According to GGA-PBEsol, triclinic Mg2ZnCd3Se4Te2 [P1, No. 1] has a transverse elastic wave velocity in the polycrystal of 1.784 km s⁻¹ and a θ_D from the mean sound velocity of 195.8 K.

According to r²SCAN, GaAl3N3As [Cm] has a mass density of 4.172 g/cm3, a mean nearest-neighbor separation of 1.971 angstrom, a lattice parameter a of 12.33 angstrom, a cell length b of 3.327 angstrom, a unit-cell parameter c of 5.819 angstrom and a β (conventional cell) of 116.8 deg.

According to WC, cubic Be4Se3O [P-43m, No. 215] has a harmonic mean of the directional hole effective masses of 0.466 m₀.

At the r²SCAN level, rhombohedral MgCd3Se4 [R3m, No. 160] shows a static dielectric constant of 9.0.